DFT results

Task: estimate the r2SCAN + transition-state theory with r2SCAN vibrations result for HfSi2 [Cmcm] (0.2 at.% excess Hf) (remark: this method missed its lab check on diffusion in compounds; a lower path may exist).
Answer: Arrhenius activation energy at 300 °C of the net-transport (not tracer) diffusivity of Hf (along b) 3.75 eV, log10 of the net-transport (not tracer) diffusivity of Hf in cm²/s at 100 °C (along b) -57.0, log10 of the net-transport (not tracer) diffusivity of Hf in cm²/s at 300 °C (along b) -39.3, log10 of the net-transport (not tracer) diffusivity of Hf in cm²/s at 400 °C (along b) -34.4, prefactor of the net-transport (not tracer) diffusivity of Hf (along b) 5e-07 cm²/s and activation volume of the net-transport (not tracer) diffusivity of Hf (along b) -1.57 atomic volumes